At the transition-state theory on optB88-vdW//r2SCAN+rVV10 level, the reaction OH* + Hthd → thd* + H2O (Hthd = 2,2,6,6-tetramethyl-3,5-heptanedione (enol)) on a-SiO<sub>2</sub> slab with 4.1 surface OH per nm² (1.45 nm² cell, gas at 10 Pa) (remark: r2SCAN+rVV10 missed its lab check on sticking probabilities; one patch of a glass that a learned potential made; the slab has a lower form) shows a common logarithm of the net per-site reaction rate in s⁻¹ at 150 °C, competition from other reactions ignored of -2.2, a common logarithm of the net per-site reaction rate in s⁻¹ at 250 °C, competition from other reactions ignored of -0.3, a common logarithm of the net per-site reaction rate in s⁻¹ at 350 °C, competition from other reactions ignored of -0.6 and a common logarithm of the net per-site reaction rate in s⁻¹ at 450 °C, competition from other reactions ignored of -0.8.
According to transition-state theory on HSE06-D3(BJ)//r2SCAN+rVV10, the reaction [C5H7O2]* + HfCp2Me2 → Me* + [C5H7O2]Hf(C5H5)2Me (HfCp2Me2 = bis(cyclopentadienyl)dimethylhafnium) at a full inhibitor layer of acetylacetone (enol) (bound by Hacac + NH2* → C5H7O2* + NH3; 3.4 per nm²), less one molecule per cell, on amorphous Si<sub>3</sub>N<sub>4</sub> with 4.3 NH<sub>2</sub> and 4.3 NH per 100 Å² of surface (1.16 nm² cell, gas at 10 Pa) (remark: not checked against measurements; from a constrained structure, not a true saddle; its edge-sharing tetrahedra may be unusually reactive; one patch of a glass that a learned potential made; the final products' energy is unknown; the slab has a lower form; with estimated vibrations) has a common logarithm of the net per-site reaction rate in s⁻¹ at 150 °C, competition from other reactions ignored of -48.8, a common logarithm of the net per-site reaction rate in s⁻¹ at 250 °C, competition from other reactions ignored of -40.1 and a common logarithm of the net per-site reaction rate in s⁻¹ at 350 °C, competition from other reactions ignored of -34.1.
At the transition-state theory on optB88-vdW//r2SCAN+rVV10 level, the reaction O-H* + Hf(MeCp)2Me(OMe) → O-Hf(MeCp)2Me* + MeOH (Hf(MeCp)2Me(OMe) = methoxo(methyl)bis(methylcyclopentadienyl)hafnium) at a full inhibitor layer of trimethoxy(propyl)silane (bound by Si(nPr)(OMe)3 + H* → SiC5H13O2* + CH4O; 2.5 per nm²) on a-HfO<sub>2</sub> slab with 6.7 surface OH per nm² (1.19 nm² cell, gas at 10 Pa) (remark: not checked against measurements; a structure isn't fully relaxed; from a constrained structure, not a true saddle; one patch of a glass that a learned potential made; the final products' energy is unknown; with estimated vibrations) shows a common logarithm of the net per-site reaction rate in s⁻¹ at 150 °C, competition from other reactions ignored of -50.0, a common logarithm of the net per-site reaction rate in s⁻¹ at 250 °C, competition from other reactions ignored of -41.2 and a common logarithm of the net per-site reaction rate in s⁻¹ at 350 °C, competition from other reactions ignored of -35.2.
According to transition-state theory on optB88-vdW//r2SCAN+rVV10, the reaction [C5H14NSi]* + Hf(MeCp)2Me(OMe) → Me* + [C5H14NSi]Hf(MeCp)2(OMe)* (Hf(MeCp)2Me(OMe) = methoxo(methyl)bis(methylcyclopentadienyl)hafnium) at a full inhibitor layer of (dimethylamino)trimethylsilane (bound by SiMe3(NMe2) → SiC5H14N* + ½ H2; 2.0 per nm²) on clean W(110) surface (1.48 nm² cell, gas at 10 Pa) (remark: not checked against measurements; from a constrained structure, not a true saddle; other bonds change too; with estimated vibrations) has a common logarithm of the net per-site reaction rate in s⁻¹ at 150 °C, competition from other reactions ignored of -21.8, a common logarithm of the net per-site reaction rate in s⁻¹ at 250 °C, competition from other reactions ignored of -18.7 and a common logarithm of the net per-site reaction rate in s⁻¹ at 350 °C, competition from other reactions ignored of -16.5.